Calculated properties

Q: What does PET-MAD-S 1.6 (machine-learned potential) give for Cs₂GeCl₂At₂ (I4/mmm)?
A: The volume is 41 Å³ per atom.

Task: estimate the r2SCAN result for ordered Sn₀.₄Si₀.₂Ge₀.₄ (R3m) ((0001) biaxial strain, ε = -1.2%).
Answer: volume 26 Å³ per atom

Q: What does CHGNet 0.3.0 (machine-learned potential) give for Fe3CoMn2 (C2/m) (-0.8% biaxial strain in the (001) plane)?
A: The volume is 10 Å³ per atom.

Task: estimate the rVV10 result for C₄H₉P₇ (P2₁/m).
Answer: volume 14 Å³ per atom

Task: estimate the LDA result for Ni₂AuZn (P4/mmm).
Answer: volume 12 Å³ per atom

Task: estimate the r2SCAN result for K₅PtAgO₂ (P4/mmm).
Answer: volume 29 Å³ per atom

Task: estimate the PET-OMat-S (machine-learned potential) result for KCaSbCl6 (P312).
Answer: volume 33 Å³ per atom

Task: estimate the HSE06 result for Al5N4As (R-3m).
Answer: volume 10 Å³ per atom